Task: estimate the DFT-LDA result for vanadium aluminum carbide MAX phase (P63/mmc).
Answer: density of states within about 0.4 eV of the Fermi level 0.556 states/eV per atom